Simulation summary

## amorphous TiO2 with 4.1 OH per nm², reaction O-H* + HfCl4 → O-HfCl3* + HCl at a full inhibitor layer of acetylacetone (enol) (bound by Hacac + OH* → C5H7O2* + H2O; 2.0 per nm²), 1.46 nm² cell
HSE06-D3(BJ)//r²SCAN+rVV10 results
remark: not checked against measurements; one patch of a glass that a learned potential made
ETS relative to the separated reactants: -1.44 eV
barrier height measured from the adsorbed state: 0.74 eV
change in transition-state energy due to the inhibitor (inhibited − uninhibited, most favorable site on each): 0.23 eV
ΔE_rxn (separated reactants → adsorbed products): -1.77 eV
energy of the separated products relative to the separated reactants: -1.29 eV

## O2 adsorbed on amorphous HfO2 with 6.7 OH per nm², coverage 0.84 per nm², intact
r²SCAN+rVV10 results
remark: one small patch, and a learned potential made the glass
shortest adsorbate–surface O–Hf distance: 2.95 Å
largest O-O bond length change, adsorbed minus free molecule: 0.001 Å

## LuIr₃B₂ (P6/mmm), monocrystalline with (10-11) top facet, current flow along [-12-10], zero surface specularity
RPBE + a Boltzmann size-effect model results
remark: not checked against measurements; its bulk resistivity comes from a calculation that missed its lab check; the phonons aren't converged; the lattice has imaginary phonons at 295 K in one or more functionals
square-wire resistivity at 295 K and 5 nm linewidth: 185 micro-ohm cm
square-wire resistivity at 295 K and 10 nm linewidth: 149 micro-ohm cm
square-wire resistivity at 295 K and 20 nm linewidth: 132 micro-ohm cm

## InGaZnO₄ quenched into the amorphous state at 3 K ps⁻¹, Zn atom (with a share of the trapped electrons; neighbours O at 1.94, 2.06 and 2.15 Å; nearest metal Ga at 2.44 Å; 1.74 Å from the defect) at an O vacancy (charge 0; the missing O was bonded to 1 In, 1 Ga and 2 Zn; nearest metals Zn at 1.7 Å, Ga at 1.8 Å, Zn at 2.3 Å, In at 2.4 Å and Zn at 2.9 Å)
r²SCAN ΔSCF results
remark: not checked against measurements; a learned potential made the glass
Zn 2p binding energy relative to the average for zinc in the defect-free film: 0.20 eV

## hydrogen interstitial (H_i) in amorphous Ga₂O₃, 180-atom model no. 5, EF = E_CBM, chemical potential from ½H₂
r2SCAN results
remark: a learned potential made the glass; not checked against measurements
formation energy of the energetically most favourable site, charge +1: -0.44 eV
formation energy at the most stable site in charge state -1 (hydride only at charge -1): 0.29 eV

## CaPd₂P₂ (I4/mmm), r2SCAN lattice parameters and atomic positions
r²SCAN+SOC + Boltzmann transport with a constant relaxation time results
remark: the same calculation in r2SCAN missed its lab check on Hall coefficients for a constant mean free path; the mean Hall coefficient's sign depends on the scattering that is assumed
low-field Hall coefficient R0 for H ∥ a at T = 295 K: -0.750 ×10⁻¹⁰ m³/C
ordinary weak-field Hall coefficient at 295 K with the field along the c axis (negative for electron-like carriers): 0.682 ×10⁻¹⁰ m³/C
orientation-averaged normal Hall coefficient at 295 K (low field, negative for n-type conduction): -0.273 ×10⁻¹⁰ m³/C

## isolated system of one neutral phosphorus atom and one neutral technetium atom, lowest state found, referenced to the free atoms
scalar-relativistic ωB97M-V results
remark: not checked against measurements
interaction energy at a separation of 0.2 Å: 11592.8 eV
interaction energy at a separation of 0.25 Å: 7097.6 eV
interaction energy at a separation of 0.3 Å: 4656.7 eV
interaction energy at a separation of 0.35 Å: 3240.6 eV
interaction energy at a separation of 0.4 Å: 2313.5 eV
interaction energy at a separation of 0.45 Å: 1651.0 eV

## aqueous conversion of [Cu(CHO2)(H2O)5]⁺ (octahedral, doublet, ligand bound by 1 carboxyl O) to [Cu(CHO2)(H2O)3]⁺ (square planar, doublet, ligand bound by 1 carboxyl O), balanced by liquid water; ligand, in any protonation state: formate
PBE0-D3(BJ)/SMD//B3LYP-D4 with no outer waters results
remark: not checked against measurements
standard Gibbs free energy change at 25 °C: 7.7 kJ/mol

## gas-phase reaction As(OtBu)3 + NH3 → As(NH2)(OtBu)2 + tBuOH
ωB97M(2)//PBE0-D3(BJ) results
remark: not checked against measurements; the barrier from the reactants' complex may be much higher
apparent enthalpy barrier of the single step at 298 K, relative to infinitely separated reactants: 157.2 kJ/mol

## LuZnSn₂ (P4/nmm), r2SCAN lattice parameters and atomic positions
PBEsol results
product of bulk resistivity and electron mean free path for current along a, with constant mean free path: 12.1 ×10⁻¹⁶ Ω m²
ρ₀λ product along c (constant mean free path approximation): 19.5 ×10⁻¹⁶ Ω m²
resistivity × mean free path (constant MFP, based on direction-averaged conductivity): 13.9 ×10⁻¹⁶ Ω m²

## amorphous SiO₂ surface with Si-CH₃ species at an areal density of 4.1 nm⁻², Hf atom (in a molecule with no bond to the surface; bonded to 3 N and 5 C) of intact adsorbed HfCp(NMe2)3, adsorption density 0.69 nm⁻²
r²SCAN on r²SCAN+rVV10 geometries results
remark: one small patch, and a learned potential made the glass
ground-state Bader charge of Hf: 2.28 e
atoms-in-molecules (AIM) charge on Hf with the core vacancy present and its charge counted: 2.23 e
Bader electron gain ΔN of the adsorbate in response to core ionization (overestimates the transferred charge): 0.05

## Ce-substituted α-PbO₂-type TiO₂ (1 Ce_Ti per 8 f.u.), sp. gr. C2, zero external stress
r²SCAN+rVV10 results
remark: not checked against measurements; the α-PbO2-type cell is partly reconstructed; the α-PbO2-type cell's phonons weren't tested
smallest lattice constant: 4.675 Å
middle value of the three lattice constants: 4.948 Å
max(a, b, c): 5.542 Å
cell volume divided by the number of formula units: 32.04 Å³
max. displacement from ideal site: 0.37 Å